Computed values

We ran DD-r2SCANH with spin-orbit coupling on RbNbO3 (Cc, No. 9) and found that its theoretical energy gap is 5.6 eV.
We ran HSE06 hybrid DFT on MnSb2S4 (R-3m, No. 166) and found that its theoretical energy gap is 1.3 eV. Experiment gives MnSb2S4 (phase not stated) a band gap of 1.0 eV (600 to 750 K, thermal gap, electrical conductivity).
We ran HSE06 hybrid DFT on AgRhS2 (R-3m) and found that its theoretical energy gap is 1.7 eV.
We ran HSE06 hybrid DFT on Sr2Bi2ZnTi3O12 (R3, No. 146) and found that its theoretical energy gap is 4.3 eV.
We ran HSE06 hybrid DFT on Sr6YGa(BO3)6 (R-3, No. 148) and found that its theoretical energy gap is 6.5 eV.
When Te4Se (P3121) is calculated with HSE06 hybrid DFT, the theoretical energy gap is 0.8 eV.
When Os2Si (Pnma, No. 62) is calculated with r2SCAN meta-GGA, the theoretical energy gap is 0.0 eV.
When Zr7NbMo (R3, No. 146) is calculated with r2SCAN meta-GGA, the theoretical energy gap is 0.0 eV.
We ran r2SCAN+rVV10 on BiScO4 (Cmmm, No. 65) and found that its theoretical energy gap is 0.8 eV.
We ran r2SCAN+rVV10 on UOsTe (F-43m, No. 216) and found that its theoretical energy gap is 0.0 eV.
We ran HSE06 hybrid DFT on CuPt3O4 (Pmna, No. 53) and found that its theoretical energy gap is 1.6 eV.
We ran r2SCAN+rVV10 on Ge2AsSe2 (R3m, No. 160) and found that its theoretical energy gap is 0.0 eV.
When Mg6(NO3)(OH)7F4 (P21) is calculated with HSE06 hybrid DFT, the theoretical energy gap is 4.8 eV.
We ran r2SCAN meta-GGA on Ra3GaN3 (Pnma, No. 62) and found that its theoretical energy gap is 0.6 eV.
We ran HSE06 hybrid DFT on PbS2 (P2, No. 3) and found that its theoretical energy gap is 1.3 eV.
When CuAsTeSe (Pnma) is calculated with HSEsol, the theoretical energy gap is 0.9 eV.